monoclinic ZrO2, complex of a Cl-on-O substitution and a C-on-O substitution, charge +3, on the O site with 3 Zr at 2.05 to 2.16 Å, atom: Cl with 6 Zr at 2.45 to 3.30 Å and 8 O at 2.74 to 3.09 Å, part of the defect
functional: r²SCAN ΔSCF
remark: such values missed their lab check, which had only other elements
Cl 2p core-level shift with respect to Cl_O in the +1 charge state: 0.41 eV
initial-state contribution to the Cl 2p core-level shift relative to substitutional Cl on the O site in charge state +1: 0.48 eV
Cl 2p XPS shift due to final-state effects (referenced to chlorine substituting for oxygen in the +1 charge state): -0.07 eV